First-principles data

According to r²SCAN+D3(BJ), stishovite (SiO2) (P42/mnm) has a total energy with respect to the P6322 structure of 71.96 meV atom⁻¹.